First-principles data

A C atom (bonded to O and W, and to N of the surface; C-O 1.33 Å, C-W 2.22 Å, C-surface N 1.35 Å) of intact adsorbed W(CO)6 on bare AlN(10-10) surface (adsorbate coverage of 1.08 per nm²) was studied in r²SCAN+rVV10 (remark: at best metastable, as a reacted form is lower; a bond of the surface opens), where its height above the topmost non-hydrogen atom of the adsorbate-free surface equals 1.3 Å. Within r²SCAN+rVV10, a Cl atom (bonded to Si, and to Mg of the surface; Cl-Si 2.11 Å, Cl-surface Mg 2.75 Å) of intact adsorbed SiHCl3 on bare MgO(100) surface (adsorbate coverage of 0.71 per nm²) (remark: a bond of the surface opens) is found to have a height above the topmost non-hydrogen atom of the adsorbate-free surface of 2.8 Å. Within r²SCAN+rVV10, an N atom (bonded to 2 C and Si, and to Al of the surface; N-C 1.50 Å, N-Si 1.82 Å, N-surface Al 2.10 Å) of intact adsorbed SiMe2(NMe2)2 on amorphous Al2O3 with 7.2 F per nm² (coverage 0.90 per nm²) (remark: one small patch, and a learned potential made the glass; the surface is metastable, as it has a lower form) is found to have a height above the topmost non-hydrogen atom of the adsorbate-free surface of 0.4 Å.